DFT results

When the La-Zn compound LaZn4 (Cmcm, orthorhombic) (relaxed using the r2SCAN functional, c the shortest axis and b the longest) is calculated with HSE06 + Boltzmann transport with a constant mean free path (remark: not checked against measurements), the transverse orbital magnetoresistance ratio averaged over three axes for field times mean free path of 100 T nm is 2.7 %, the transverse orbital magnetoresistance ratio averaged over three axes for field times mean free path of 1000 T nm is 51 %, the longitudinal orbital magnetoresistance Δρ/ρ at Bℓ = 100 T nm, averaged over three axes is 1.2 % and the longitudinal orbital magnetoresistance Δρ/ρ at Bℓ = 1000 T nm, averaged over three axes is 18 %.
When a 3-atom Nb cluster on monolayer MoS2 (lowest heaped or upright form) is calculated with r2SCAN+rVV10, the r_min(Nb-Nb) within the cluster is 2.21 angstrom, the minimum distance to surface S atoms is 2.33 angstrom, the net atomic charge summed over the cluster, Bader method is 1.38 e, the net Hirshfeld spin moment of the cluster is 0.5 Bohr magnetons and the cluster–support adhesion energy, E_adh (gas-phase cluster fixed in the adsorbed geometry as reference, positive for binding) is 3.69 eV.
When a Sn atom (in C6H18N3Sn; bonded to 3 N, and to 3 O of the surface) of the adsorbed product of the step O-H* + Sn(NMe2)4 → O-Sn(NMe2)3* + HNMe2 on hydroxylated m-HfO2(001) at a bridging OH coverage of 7.6 nm⁻² (adsorbate coverage of 0.95 per nm²) is calculated with r2SCAN on r2SCAN+rVV10 geometries (remark: the product may have lower forms), the initial-state Bader charge of Sn (no core hole) is 2.31 e, the Bader charge on Sn in the core-hole state, including the charge of the hole is 2.55 e and the Bader electrons gained by the adsorbate upon core-hole creation (overestimates the charge transfer) is 0.28.
We ran ωB97M-V//r2SCAN+rVV10 on HCl adsorption on OH- and H-covered Ge(100)-2×1, one OH and one H per dimer, all OH on the same side of the row (molecular adsorption, coverage 0.78 nm⁻²) (remark: not checked against measurements; at best metastable, as a reacted form is lower in r2SCAN+rVV10) and found that its electronic adsorption energy ΔE_ads, exothermic negative is -0.35 eV.
We ran ωB97M-V with measured sublimation enthalpies on the reaction MoH2(EtCp)2(g) + 2 (CH3)3CNH2(g) → Mo(s) + 2 CH3CN(g) + 9 C2H4(g) (remark: this method missed its lab check) and found that its ΔHr at 298 K is 7.38 eV.
When an In atom (neighbours O at 2.09, 2.11, 2.19, 2.23 and 2.36 Å; nearest metal Ga at 2.90 Å; 2.26 Å from the defect) at an O vacancy (charge +2; the missing O was bonded to 1 In, 1 Ga and 2 Zn; nearest metals In at 2.3 Å, Zn at 2.4 Å, Zn at 2.5 Å, Ga at 2.8 Å and Zn at 3.4 Å) in a-InGaZnO4 at a low density of 5.24 g/cm³ is calculated with HSE06 ΔSCF on r2SCAN geometries (remark: not checked against measurements; a learned potential made the glass; without the cell's charged background, about 0.2 eV higher per unit of positive charge), the In 3d XPS binding energy shift vs. the mean over In atoms in the defect-free film is 0.95 eV.
When the etch step (*O)2SiF2 + COF2(g) → (*O)SiF3 + *OCOF (COF2 breaking the Si-O back bond; once the site has reacted with 1 HF) on α-cristobalite SiO2(101) with 4.9 F per nm² (1.63 nm² cell) is calculated with HSE06-D3(BJ)//r2SCAN+rVV10 with a CCSD(T) cluster correction (remark: r2SCAN+rVV10 missed its lab check on barriers), the reaction barrier measured from the adsorbed initial state is 2.17 eV, the ETS (relative to separated reactants) is 1.95 eV, the Ea,rev is 2.05 eV and the overall activation energy (maximum energy increase from any state to any subsequent state) is 2.17 eV.
We ran a mean-field microkinetic model on RPBE//rev-vdW-DF2 (worse than guessing on published processes) on thermal ALD of RuSi on Ru/Si-terminated CsCl-type RuSi(110) from Ru(acac)3, then SiHCl3, then H2 (doses: 10 Pa for 2 s then 100 Pa for 10 s then 100 Pa for 10 s, with 5 s purges, acac: acetylacetonate) (remark: this model missed its lab check; the model has no sink for the precursor's carbon, so any that stays limits growth; some by-products' volatility is assumed; saturation is unsure, as dense layers rebuild the surface; no growth of RuSi; that may be false, as this functional puts deposition too far uphill) and found that its net growth per cycle (GPC) of Ru at 100 °C is 0.00 atoms/nm², its net growth per cycle (GPC) of Si at 100 °C is 0.00 atoms/nm², its net growth per cycle (GPC) of Ru at 200 °C is 0.00 atoms/nm², its net growth per cycle (GPC) of Si at 200 °C is 0.00 atoms/nm², its net growth per cycle (GPC) of Ru at 300 °C is 0.00 atoms/nm² and its net growth per cycle (GPC) of Si at 300 °C is 0.00 atoms/nm².
When the reaction SiCl2I2* → SiClI2* + Cl* on Si-terminated NiSi2(111) is calculated with r2SCAN+rVV10//rev-vdW-DF2 (remark: not checked against measurements), the energy of reaction with all species adsorbed separately is -1.28 eV.
When adsorbed SiCl2 on Rh(111) with preadsorbed CO at 7.9 per nm² (surface cell area 1.01 nm²) is calculated with rev-vdW-DF2 (remark: this method missed its lab check on clean surfaces), the adsorbate binding energy (negative = attractive) is -2.87 eV and the change in adsorption energy relative to the clean surface (positive = weaker binding) is 0.54 eV.
We ran rev-vdW-DF2 on Mo((CH3)3CN)2(N(CH3)2)(NH2) adsorbed on Mo/N-terminated β-Mo2N(001) (remark: this method missed its lab check) and found that its formation energy relative to Mo(s), CH4(g), NH3(g) and H2(g) is 2.51 eV.
When an O atom (bonded to 2 In and 1 Ga at 1.90 to 2.14 Å) in amorphous oxide with a metal composition of In:Ga:Zn = 1:3:2 (quenched structure 2, no defects) is calculated with LAK on r2SCAN geometries (remark: such values missed their lab check; a learned potential made the glass), the oxygen-17 quadrupolar coupling C_Q is 5.46 MHz.
We ran HSE06 + Boltzmann transport with a constant mean free path on Td-tantalum iridium telluride (r2SCAN-optimized geometry with lattice parameters a < b < c) (remark: the same calculation in r2SCAN missed its lab check; without dispersion, so weakly bound layers or chains may lie too far apart; its Fermi surface is small, so slight doping could change this greatly; this method found a gap on its coarse mesh, which may be false; so anisotropic that a polycrystal's value can lie far from the mean; numerically unsure, as it hardly conducts in one direction) and found that its Hall carrier density at 295 K from the absolute value of the average Hall coefficient is 0.0179 ×10²² cm⁻³.
When gaseous Ga(Me-amd) (name: (N,N'-dimethylacetamidinato)gallium) is calculated with PBE0-D3(BJ)//ωB97X-D3(BJ) (remark: not checked against measurements), the vertical ionization potential is 7.41 eV and the IP_ad is 7.20 eV.
We ran ωB97X-D3(BJ) on gaseous SbFBr2⁻ (doublet, anion of: dibromofluoroantimony) and found that its mode 1 harmonic frequency (6 modes sorted low to high) is 30 1/cm, its mode 2 harmonic frequency (6 modes sorted low to high) is 61 1/cm, its mode 3 harmonic frequency (6 modes sorted low to high) is 156 1/cm, its mode 4 harmonic frequency (6 modes sorted low to high) is 158 1/cm, its mode 5 harmonic frequency (6 modes sorted low to high) is 200 1/cm and its mode 6 harmonic frequency (6 modes sorted low to high) is 587 1/cm.
We ran PBE0-D3(BJ)//ωB97X-D3(BJ) on the gas-phase dissociation RuEt(CO) → RuEt + CO (remark: not checked against measurements; a species has a lower, rearranged form) and found that its D_0 is 2.45 eV.
We ran rev-vdW-DF2//r2SCAN+rVV10 on the reaction Ga* + TiCl4(g) → [1 Ti in Ga's place, with 1 Cl adsorbed]* + GaCl3(g) at a top Ga atom (originally bonded to 3 O) on bare β-Ga2O3(010) (1.37 nm² cell) (remark: not checked against measurements; the surface is metastable, as it has a lower form) and found that its energy of reaction for the conversion is -1.93 eV.
When CH3NH_ad → CH3N_ad + H_ad on IrSi (011) (Si-terminated, axes b < a < c) is calculated with harmonic transition-state theory on optB88-vdW//rev-vdW-DF2 (remark: the same calculation in rev-vdW-DF2 missed its lab check on barriers), the log10 kf(200 °C) in s⁻¹ is -3.1, the log10 kf(300 °C) in s⁻¹ is -0.5, the log10 kf(400 °C) in s⁻¹ is 1.3 and the log₁₀(k_−1/s⁻¹), reverse step, per site with θ = 1 for each reacting adsorbate, T = 300 °C is 8.7.
We ran HSE06 on substitutional Cr (Cr_Si) in c-silicon (charge state 0, 2 unpaired spins) (remark: from a small supercell, whose images affect the defect strongly) and found that its diagonal element of the isotropic on-site force-constant matrix of Cr is 9.9 eV/Å².
We ran LAK on r2SCAN geometries on an H atom (neighbours Zn at 1.69 Å (which has 3 O), In at 1.95 Å (4 O); nearest O at 2.52 and 2.68 Å) at an O vacancy holding one H (charge +1; as H on metal; the missing O was bonded to 2 In and 2 Zn; nearest metals Zn at 2.2 Å, In at 2.2 Å, Zn at 2.6 Å, Zn at 2.6 Å and In at 2.7 Å) in amorphous oxide with a metal composition of In:Ga:Zn = 5:1:6 (remark: such values missed their lab check, which had only other elements; a learned potential made the glass) and found that its electric quadrupole coupling constant C_Q of the ²H nucleus is 0.041 MHz and its quadrupolar asymmetry parameter ηQ is 0.77.
We ran ωB97X-D3(BJ) on gaseous TaCl5(OH2) (name: aquapentachlorotantalum) and found that its E_ZPE is 0.879 eV.
When a Ga atom (bonded to 5 O; 3.15 Å from the defect) at interstitial H (charge -1; as a hydroxyl; nearest metals Ga at 2.3 Å, Zn at 2.5 Å, Zn at 2.5 Å, Zn at 2.5 Å and Ga at 2.6 Å) in amorphous oxide with a metal composition of In:Ga:Zn = 4:2:3 is calculated with HSE06 on r2SCAN geometries (remark: such values missed their lab check; a learned potential made the glass; it may ionize in a larger cell; metals trap two of the electrons, and in HSE06 such forms are almost never as stable as charge +1), the C_Q(⁷¹Ga) is 27.3 MHz.
We ran LAK on r2SCAN geometries on an O atom (bonded to 3 In; 3.31 Å from the defect) at an O vacancy holding two H (charge +2; as one H on metal and a hydroxyl; the missing O was bonded to 3 In; nearest metals In at 1.8 Å, In at 2.3 Å, In at 2.3 Å, In at 3.2 Å and In at 3.6 Å) in amorphous oxide with a metal composition of In:Ga:Zn = 10:1:1 (remark: such values missed their lab check; a learned potential made the glass) and found that its oxygen-17 quadrupolar coupling C_Q is 4.27 MHz.
When a single gas-phase pair of neutral Fe and Ir atoms (lowest-lying state found, measured from the free-atom dissociation limit) is calculated with scalar-relativistic CCSD(T) (remark: not checked against measurements; lacks spin-orbit coupling, which matters here), the interatomic potential at 1 Å is 139.5 eV, the interatomic potential at 1.1 Å is 82.63 eV, the interatomic potential at 1.2 Å is 48.56 eV, the interatomic potential at 1.3 Å is 28.22 eV, the interatomic potential at 1.4 Å is 16.19 eV and the interatomic potential at 1.5 Å is 9.630 eV.
When an O atom (bonded to 1 In, 1 Ga and 1 Zn; 2.88 Å from the defect) at interstitial H (charge -1; as H on metal; nearest metals In at 1.8 Å, Zn at 1.9 Å, Zn at 1.9 Å, Zn at 2.3 Å and Ga at 3.2 Å) in amorphous oxide with a metal composition of In:Ga:Zn = 2:1:1 is calculated with LAK on r2SCAN geometries (remark: such values missed their lab check; a learned potential made the glass; usually not the lowest form at this charge), the oxygen-17 quadrupolar coupling C_Q is 4.33 MHz.
When the 4-layer hexagonal (4H) form of NaTaO3 (stress-free, space group Cc) is calculated with r2SCAN+rVV10 (remark: not checked against measurements; the 4H hexagonal cell's phonons weren't tested), the average distance from Na to its bonded neighbors is 2.350 angstrom, the ECN of Na is 4.6, the average distance from Ta to its bonded neighbors is 1.979 angstrom and the ECN of Ta is 5.7.
We ran HSE06 on an Al monovacancy (V_Al) in wurtzite aluminum nitride (ground-state configuration in each charge state) (remark: not checked against measurements) and found that its trace of the relaxation volume tensor for q = -3, EF at the VBM is 7.1 Å³, its relaxation volume ΔV_rel of the -3 charge state, Fermi energy at the conduction band edge is -13.9 Å³, its slope of defect formation energy vs. (001) biaxial tensile strain, charge state -3, Fermi level at VBM is -529 meV/% and its ∂E_form/∂ε for [100] uniaxial loading with free lateral relaxation, tensile strain positive, charge -3, Fermi energy at the VBM is -188 meV/%.
We ran DD-PBE0 on HSE06 geometries on a C–H defect pair (C_O–H_i) in m-zirconium dioxide (charge 0, spin 1/2, on the O site with 3 Zr at a mean 2.09 Å, about C1 symmetry, nucleus: Zr with 6 O at 2.04 to 2.29 Å and 1 C at 2.33 Å, 2.33 Å from the atom with the most spin) (remark: this charge is never the stable one; the isotropic part lacks core polarization) and found that its ⁹¹Zr dipolar hyperfine term T (A∥ = a_iso + 2T) is -6.53 MHz.
We ran HSE06-D3//r2SCAN+rVV10 on dicobalt hexacarbonyl tert-butylacetylene adsorbed on fluorinated α-Al2O3(0001), with 15.3 bridging F per nm² (molecular adsorption, coverage 0.73 nm⁻²) (remark: not checked against measurements) and found that its electronic adsorption energy ΔE_ads, exothermic negative is -0.87 eV.
When an O atom (bonded to 2 In and 2 Zn; 3.73 Å from the defect) at interstitial H (charge +1; as a hydroxyl; nearest metals In at 2.5 Å, In at 2.7 Å, In at 2.8 Å, Zn at 2.8 Å and In at 2.9 Å) in amorphous In-Ga-Zn oxide (In:Ga:Zn = 2:1:2) is calculated with r2SCAN (remark: such values missed their lab check; a learned potential made the glass; includes a lasting rearrangement of the glass), the oxygen-17 quadrupolar coupling C_Q is -1.25 MHz and the quadrupolar asymmetry parameter ηQ is 0.56.
We ran scalar-relativistic PBE0 on a single gas-phase pair of neutral Fe and Hf atoms (lowest electronic state found, classical scattering, repulsive part of the potential, vs. center-of-mass energy) (remark: not checked against measurements) and found that its MTCS at 100 eV is 3.78 Å², its MTCS at 300 eV is 2.53 Å², its MTCS at 1000 eV is 1.50 Å² and its MTCS at 3000 eV is 0.837 Å².
We ran r2SCAN on W_Si at the (113) twin boundary in C54 TiSi2 (substituted atom: Si, distance to boundary plane: 0.6 Å, area per solute: 0.72 nm², axis convention: a < b < c) (remark: not checked against measurements) and found that its energy of the segregated solute minus that of the solute on a substitutional site in bulk TiSi2 is -1.08 eV.